Within r2SCAN meta-GGA, Pd3B in Imm2, No. 44 is found to have a states at the Fermi level per eV per atom of its element (Pd 4d) of 0.22 and a states at the Fermi level per eV per atom of its element (B 2p) of 0.22. BaY4Ag5 in P4/mmm, No. 123 was studied in r2SCAN meta-GGA, where its states at the Fermi level per eV per atom of its element (Ba 5d) equals 0.97, its states at the Fermi level per eV per atom of its element (Y 4d) equals 0.92 and its states at the Fermi level per eV per atom of its element (Ag 4d) equals 0.056. Within r2SCAN meta-GGA, CePtIn in P-62m, No. 189 is found to have a states at the Fermi level per eV per atom of its element (Ce 5d) of 0.69, a states at the Fermi level per eV per atom of its element (Ce 4f) of 2.41, a states at the Fermi level per eV per atom of its element (Pt 5d) of 0.15, a states at the Fermi level per eV per atom of its element (In 5s) of 0.032 and a states at the Fermi level per eV per atom of its element (In 5p) of 0.61. Within r2SCAN meta-GGA, Lu2FeC4 in Ibam is found to have a states at the Fermi level per eV per atom of its element (Lu 5d) of 0.022, a states at the Fermi level per eV per atom of its element (Lu 4f) of 0.00, a states at the Fermi level per eV per atom of its element (Fe 3d) of 0.038 and a states at the Fermi level per eV per atom of its element (C 2p) of 0.009. IrCuZn2 in Pmmn, No. 59 was studied in r2SCAN meta-GGA, where its states at the Fermi level per eV per atom of its element (Ir 5d) equals 0.37, its states at the Fermi level per eV per atom of its element (Cu 3d) equals 0.081 and its states at the Fermi level per eV per atom of its element (Zn 3d) equals 0.010. CaNiAs in I41md was studied in r2SCAN meta-GGA, where its states at the Fermi level per eV per atom of its element (Ca 3d) equals 0.19, its states at the Fermi level per eV per atom of its element (Ni 3d) equals 0.68, its states at the Fermi level per eV per atom of its element (As 4s) equals 0.016 and its states at the Fermi level per eV per atom of its element (As 4p) equals 0.43. GdMnGe in Pnma, No. 62 was studied in r2SCAN meta-GGA, where its states at the Fermi level per eV per atom of its element (Gd 5d) equals 0.50, its states at the Fermi level per eV per atom of its element (Gd 4f) equals 0.022, its states at the Fermi level per eV per atom of its element (Mn 3d) equals 0.50, its states at the Fermi level per eV per atom of its element (Ge 4s) equals 0.015 and its states at the Fermi level per eV per atom of its element (Ge 4p) equals 0.10. Within r2SCAN meta-GGA, Sc4Ta2Ga3N3 in C2/c is found to have a states at the Fermi level per eV per atom of its element (Sc 3d) of 0.29, a states at the Fermi level per eV per atom of its element (Ta 5d) of 0.41, a states at the Fermi level per eV per atom of its element (Ga 4s) of 0.021, a states at the Fermi level per eV per atom of its element (Ga 4p) of 0.17 and a states at the Fermi level per eV per atom of its element (N 2p) of 0.039. Within r2SCAN meta-GGA, La2Pt3GaAl4 in P-4m2, No. 115 is found to have a states at the Fermi level per eV per atom of its element (La 5d) of 0.98, a states at the Fermi level per eV per atom of its element (La 4f) of 0.095, a states at the Fermi level per eV per atom of its element (Pt 5d) of 0.27, a states at the Fermi level per eV per atom of its element (Ga 4s) of 0.042, a states at the Fermi level per eV per atom of its element (Ga 4p) of 0.26 and a states at the Fermi level per eV per atom of its element (Al 3p) of 0.58. Within r2SCAN meta-GGA, CuAu2Sn4 in C2/m, No. 12 is found to have a states at the Fermi level per eV per atom of its element (Cu 3d) of 0.11, a states at the Fermi level per eV per atom of its element (Au 5d) of 0.10, a states at the Fermi level per eV per atom of its element (Sn 5s) of 0.097 and a states at the Fermi level per eV per atom of its element (Sn 5p) of 0.41. HfNi6Al6 in Immm, No. 71 was studied in r2SCAN meta-GGA, where its states at the Fermi level per eV per atom of its element (Hf 5d) equals 0.88, its states at the Fermi level per eV per atom of its element (Ni 3d) equals 0.54 and its states at the Fermi level per eV per atom of its element (Al 3p) equals 0.31. CaAg2F5 in Pbcn, No. 60 was studied in r2SCAN meta-GGA, where its states at the Fermi level per eV per atom of its element (Ag 4d) equals 0.34, its states at the Fermi level per eV per atom of its element (Ca 3d) equals 0.003 and its states at the Fermi level per eV per atom of its element (F 2p) equals 0.065. ScZr5Au6 in Cm, No. 8 was studied in r2SCAN meta-GGA, where its states at the Fermi level per eV per atom of its element (Sc 3d) equals 0.53, its states at the Fermi level per eV per atom of its element (Zr 4d) equals 0.89 and its states at the Fermi level per eV per atom of its element (Au 5d) equals 0.093. Ti6Rh7Ga16 in Fm-3m, No. 225 was studied in r2SCAN meta-GGA, where its states at the Fermi level per eV per atom of its element (Ti 3d) equals 1.14, its states at the Fermi level per eV per atom of its element (Rh 4d) equals 0.39, its states at the Fermi level per eV per atom of its element (Ga 4s) equals 0.018 and its states at the Fermi level per eV per atom of its element (Ga 4p) equals 0.21. MgTi2Pt3 in P4/mmm, No. 123 was studied in r2SCAN meta-GGA, where its states at the Fermi level per eV per atom of its element (Ti 3d) equals 0.81 and its states at the Fermi level per eV per atom of its element (Pt 5d) equals 0.18. BaMgAg2 in R3m was studied in r2SCAN meta-GGA, where its states at the Fermi level per eV per atom of its element (Ba 5d) equals 0.93 and its states at the Fermi level per eV per atom of its element (Ag 4d) equals 0.032. Within r2SCAN meta-GGA, Y2Pt3ZnAl4 in P-4m2, No. 115 is found to have a states at the Fermi level per eV per atom of its element (Y 4d) of 1.01, a states at the Fermi level per eV per atom of its element (Pt 5d) of 0.29, a states at the Fermi level per eV per atom of its element (Zn 3d) of 0.016 and a states at the Fermi level per eV per atom of its element (Al 3p) of 0.57. VCuGa in I4mm was studied in r2SCAN meta-GGA, where its states at the Fermi level per eV per atom of its element (V 3d) equals 0.79, its states at the Fermi level per eV per atom of its element (Cu 3d) equals 0.085, its states at the Fermi level per eV per atom of its element (Ga 4s) equals 0.040 and its states at the Fermi level per eV per atom of its element (Ga 4p) equals 0.20. MgMn6Si6 in P6/mmm, No. 191 was studied in r2SCAN meta-GGA, where its states at the Fermi level per eV per atom of its element (Mn 3d) equals 0.69 and its states at the Fermi level per eV per atom of its element (Si 3p) equals 0.17. La2Pd4In3 in Cmce, No. 64 was studied in r2SCAN meta-GGA, where its states at the Fermi level per eV per atom of its element (La 5d) equals 0.87, its states at the Fermi level per eV per atom of its element (La 4f) equals 0.10, its states at the Fermi level per eV per atom of its element (Pd 4d) equals 0.28, its states at the Fermi level per eV per atom of its element (In 5s) equals 0.060 and its states at the Fermi level per eV per atom of its element (In 5p) equals 0.62. Sr3Pd20Si6 in Fm-3m, No. 225 was studied in r2SCAN meta-GGA, where its states at the Fermi level per eV per atom of its element (Sr 4d) equals 0.27, its states at the Fermi level per eV per atom of its element (Pd 4d) equals 0.22 and its states at the Fermi level per eV per atom of its element (Si 3p) equals 0.44. Within r2SCAN meta-GGA, Y5Pd4Ga in P4/mmm, No. 123 is found to have a states at the Fermi level per eV per atom of its element (Y 4d) of 0.65, a states at the Fermi level per eV per atom of its element (Pd 4d) of 0.17, a states at the Fermi level per eV per atom of its element (Ga 4s) of 0.024 and a states at the Fermi level per eV per atom of its element (Ga 4p) of 0.28. FeNi14Si in P4/mmm, No. 123 was studied in r2SCAN meta-GGA, where its states at the Fermi level per eV per atom of its element (Fe 3d) equals 0.42, its states at the Fermi level per eV per atom of its element (Ni 3d) equals 1.15 and its states at the Fermi level per eV per atom of its element (Si 3p) equals 0.27. Within r2SCAN meta-GGA, Na3CeF8 in Pm-3m, No. 221 is found to have a states at the Fermi level per eV per atom of its element (Ce 5d) of 0.005, a states at the Fermi level per eV per atom of its element (Ce 4f) of 0.013 and a states at the Fermi level per eV per atom of its element (F 2p) of 0.94.